Simulation summary

We ran GGA-PBEsol on Ba3Sb2P (space group P-62m) and found that its ΔEf is -1.01 eV/atom.
When rhombohedral In3P5Sc2 (space group R-3m, no. 166) is calculated with HSE (remark: doubtful: it includes the strain energy of another functional's geometry), the ΔEf is -0.59 eV/atom.